crystal & symmetry & case & method & remark & formation energy with Fermi level in mid gap [eV] & most stable charge with Fermi level in mid gap [e] \\
\hline
ordered Mg$_{0.125}$Zn$_{0.875}$Se & F$\bar{4}$3m & Sb$_{Zn}$ center, ordered alloy, 4-fold Se-coordinated 4b site, mean host bond length 2.47 Å, pure-element chemical potentials & r²SCAN with HSE06 band edges & not checked against measurements & 2.65 & 1 \\